First-principles data

crystal; system; functional; remark; thermodynamic charge transition level ε(0/-1) referenced to the GaN valence band maximum [eV]
an O vacancy with added F near the interface of Al2O3 on GaN(0001); 1.1 Å into the amorphous Al2O3 from interface 1, the Ga face, (0001), of GaN against Al2O3; HISS; "one site in one model; a metastable level in HSE06; its depth differs with its charge; the same calculation in HSE06 missed its lab check"; 3.78